Computed values

formula & symmetry & case & method & remark & net magnetic moment μ [Bohr magnetons per atom] & measured \\
\hline
rhombohedral CsReCl$_6$(11$\bar{2}$0) & R$\bar{3}$ & 4.7 Å film & hybrid DFT (HSE06) & - & 0.25 & - \\
orthorhombic GdInO$_3$ & Pnma & - & v2-sregTM & - & 1.40 & - \\
tetragonal Zr$_5$MnSb$_2$ & I4/mcm & - & MS-PBEl & - & 0.19 & - \\
L12 Co$_3$Pd(111) & - & 4.1 Å film & DFT (r2SCAN) & - & 1.55 & - \\
Na2CrF4 & P21/c & (010) surface, 4.7 Å film & vdW-DF-C09 & - & 0.57 & - \\
tetragonal MnFeCoNi & I$\bar{4}$m2 & - & TASK & - & 2.18 & MnFeCoNi (fcc, Fm-3m): saturation moment per atom = 0.19 μB (as-cast, not at 0 K) \\
LaFe & R-3m & - & WC & - & 0.60 & - \\
triclinic MnAsSe$_4$ & P$\bar{1}$ & - & r2SCAN+rVV10 & - & 0.41 & - \\
trigonal MoMnGaC & P$\bar{3}$m1 & - & hybrid DFT (HSE06) & - & 0.72 & - \\
SrRuSi$_2$ & - & (010)-oriented slab, about 8 Å thick (on the ordered crystal's own axes), with Fe for the outermost Ru & hybrid DFT (HSE06) & - & 0.25 & - \\
orthorhombic BaDy$_2$NiO$_5$ & Immm & - & DFT (r2SCAN) & - & 1.33 & - \\
D03 Fe$_3$Ni & - & - & hybrid DFT (HSE06) & - & 2.47 & - \\
orthorhombic BaSr$_2$RhO$_5$ & Immm & - & HSEsol & - & 0.11 & - \\
cubic Cr$_4$SnS$_8$(110) & F$\bar{4}$3m & 10.6 Å film & hybrid DFT (HSE06) & - & 0.82 & - \\
tetragonal CoPtCu(100) & I4mm & 6.7 Å film & DFT (r2SCAN) & - & 0.79 & - \\
PdNiF6 & R-3 & (11-20) surface, 12.3 Å film & DFT (r2SCAN) & - & 0.25 & - \\
orthorhombic CoPd$_2$ & Immm & - & DFT (r2SCAN) & - & 0.92 & - \\
Co2PdAl3 & P4/mmm & (110) surface, 7.9 Å film & hybrid DFT (HSE06) & - & 0.38 & - \\
trigonal Ru$_5$Ni$_3$(11$\bar{2}$0) & P3m1 & 5.3 Å film & DFT (r2SCAN) & doubtful & 0.54 & - \\
orthorhombic WTi$_2$VO$_8$(100) & Cmmm & 9.8 Å film & DFT (PBEsol) & not the ground state & 0.22 & - \\
tetragonal FePtCu$_2$(110) & P4mm & 7.6 Å film & DFT (PBEsol) & - & 0.79 & - \\
Ruddlesden–Popper NaPrTiO$_4$(100) & - & 7.4 Å film & DFT (PBEsol) & - & 0.29 & - \\
monoclinic Ir$_8$Rh$_2$Co(001) & C2/m & 5.8 Å film & DFT (r2SCAN) & - & 0.71 & - \\
Ir3Co & R-3m & (11-20) surface, 6.7 Å film & PBEsol+SOC & - & 0.46 & - \\